MgZn₅O₆ in P3m1, neutral oxygen monovacancy (site 4 of 6), 36-atom simulation cell, with respect to the elemental phases; MACE-MPA-0+D3(BJ) (machine-learned potential); formation energy 4.24 eV
rocksalt cadmium sulfide(001) surface, thickness t = 8.1 Å; DFT (PBEsol); surface energy per unit area 0.40 J m⁻²